compound  system  functional  remark  result
Si vacancy near the interface of SiO2 on Si(001) under 1.5% biaxial compression  2.1 Å into the Si from interface 1, at a site bonded to 4 Si  HISS  one site in one model; one charge is only metastable; not converged with the cell's size; the same calculation in HSE06 missed its lab check  trap energy E_T − E_V for the +2/+1 transition, referenced to the Si valence band -0.16 eV
Si4O5N2 on Si(001)  Si dangling bond (backed by three Si, a model of the Pb1 centre) near the interface, 1.1 Å into the Si from interface 2  DFT-HSE06  one site in one model; this method failed its lab check  trap energy E_T − E_V for the +1/0 transition, referenced to the Si valence band 0.13 eV; E_CBM(Si) − ε(+1/0) 1.00 eV; +1/0 CTL referenced to the VBM of amorphous Si4O5N2 2.34 eV; trap level (+1/0) below E_C of a-Si4O5N2 3.67 eV; trap energy E_T − E_V for the 0/-1 transition, referenced to the Si valence band 1.13 eV; E_CBM(Si) − ε(0/-1) 0.00 eV
a Si dangling bond (backed by three Si) near the interface of La-doped HfO2/SiO2 on Si(001)  0.7 Å into the Si from interface 4, the lower (001) face of Si against SiO2  DFT-r2SCAN  one site in one model; one charge is only metastable; the same calculation in HSE06 failed its lab check  trap energy E_T − E_V for the +1/0 transition, referenced to the Si valence band -0.11 eV; trap energy E_T − E_V for the 0/-1 transition, referenced to the Si valence band 0.79 eV
interstitial H near the interface of Si3N4 on Si(001)  1.3 Å into the amorphous Si3N4 from interface 2, bonded to 1 N at charge +1, bonded to 1 Si at charge -1  DFT-HSE06  one site in one model; one charge is only metastable; a lower state of another sort isn't counted; the defect moves or rebonds away from this site; its depth differs with its charge; this method missed its lab check  trap energy E_T − E_V for the 0/-1 transition, referenced to the Si valence band -0.11 eV; E_CBM(Si) − ε(0/-1) 1.23 eV; 0/-1 CTL referenced to the VBM of amorphous Si3N4 1.36 eV; trap level (0/-1) below E_C of a-Si3N4 3.09 eV
N_Si at a Si dangling-bond site backed by three Si atoms near the Si(001)/HfO2 interface  0.7 Å into the Si from interface 2, the lower (001) face of Si against HfO2  TASK  one site in one model; one charge is only metastable; its depth differs with its charge; the same calculation in HSE06 missed its lab check  trap energy E_T − E_V for the 0/-1 transition, referenced to the Si valence band 1.23 eV
H interstitial near the interfaces of Hf0.5Zr0.5O2 on SiO2 on Si(001)  1.5 Å into the amorphous Hf0.5Zr0.5O2 from interface 3, the second interface of SiO2 with Hf0.5Zr0.5O2, bonded to 1 O at charge +1, bonded to 1 Hf at charge -1  TASK  one site in one model; the same calculation in HSE06 missed its lab check  trap energy E_T − E_V for the +1/-1 transition, referenced to the Si valence band 0.48 eV
Si dangling bond with two N and one O back bonds near the Si(001)/Si2N2O interface  3.4 Å into the amorphous Si2N2O from interface 2  DFT-HSE06  one site in one model; one charge is only metastable; this method missed its lab check  trap energy E_T − E_V for the +1/0 transition, referenced to the Si valence band 1.79 eV; trap energy E_T − E_V for the +1/-1 transition, referenced to the Si valence band 1.62 eV; trap energy E_T − E_V for the 0/-1 transition, referenced to the Si valence band 1.46 eV
an O vacancy near the interface of Al2O3 on Si(001)  2.8 Å into the amorphous Al2O3 from interface 1, the upper (001) face of Si against Al2O3, at a site bonded to 3 Al  TASK  one site in one model; a nearby site is lower; a lower state of another sort isn't counted; a lower structure may be missing; the same calculation in HSE06 missed its lab check  trap energy E_T − E_V for the +2/0 transition, referenced to the Si valence band 0.85 eV